We ran GGA-PBEsol on Y at the [-111] Σ13 (431) symmetric tilt grain boundary in bcc Mo (area per solute atom of 1.01 nm²) (remark: the same calculation in r2SCAN missed its lab check) and found that its segregation energy from a substitutional site in bulk Mo (negative if bound) (most stable site) is -1.54 eV.